{"compound": "LaIn3", "space_group": "Pm-3m", "system": "substitutional antimony impurity at the indium site (SbIn), dopant: Sb, 16.7%", "method": "PBEsol", "density of states within about 0.4 eV of the Fermi level [states/eV per atom]": 0.536}
{"compound": "A15 Nb3Ga", "system": "substitutional tungsten impurity at the niobium site (WNb), 1 out of 24", "method": "optB88-vdW", "remark": "doubtful: it includes the strain energy of another functional's geometry", "substitution energy [eV]": 0.40}
{"compound": "Fe8SnGeSi6", "space_group": "R3", "method": "PET-OMat-S (machine-learned potential)", "bulk modulus [GPa]": 179}
{"compound": "B1 YSb", "method": "LDA", "density of states within about 0.4 eV of the Fermi level [states/eV per atom]": 0.157}